substrate-free HfO2 film with a thickness of 8 cation layers, cut parallel to the (101) plane of the polar Pca21 crystal, polar axis along c, 1 O per surface replaced by 2 F each, per 36 Å² cell; one-shot HSE06 on r2SCAN+rVV10 orbitals and geometries (remark: not checked against measurements; includes the effect of the field from its faces' net charge; the bare film is only metastable; it may have no barrier to the lower form; only metastable); E(products) − E(reactants) per O replaced by 2 F when the clean slab reacts with HF and liberates H2O -3.244 eV
substrate-free ZrO2 film with a thickness of 8 cation layers, cut parallel to the (101) plane of the polar Pca21 crystal, polar c axis, 1 O replaced by 2 F apiece on each surface per 37 Å² cell, faces labeled by the as-cut polarization; one-shot HSE06 on r2SCAN+rVV10 orbitals and geometries (remark: not checked against measurements; the film left that phase as it relaxed, and what it became depends on the search; the bare film is only metastable); E(products) − E(reactants) per O replaced by 2 F when the clean slab reacts with HF and liberates H2O -3.570 eV
(001) slab in vacuum with 6 cation layers cleaved from bulk θ-Al2O3 (space group C2/m), indexing cell 11.8 × 2.9 × 5.6 Å, surface cell 2×1, NH3 coverage per face: 2 per 34 Å²; one-shot HSE06 on r2SCAN+rVV10 orbitals and geometries (remark: not checked against measurements); average adsorption energy E_ads per NH3 molecule, referenced to the clean slab (negative if favourable) -1.452 eV
substrate-free Hf0.5Zr0.5O2 film with a thickness of 5 cation layers, cut parallel to the (111) plane of the polar Pca21 crystal, polar axis c, Hf and Zr in alternating planes, -1.5% biaxial strain, 1 × (OH⁻ on the positive face and H⁺ on the negative face) per 44 Å² cell; one-shot HSE06 on r2SCAN+rVV10 orbitals and geometries (remark: not checked against measurements; the bare film is only metastable); ΔE per surface charge pair added by H2O uptake, vs. the bare slab (negative if favorable) -2.110 eV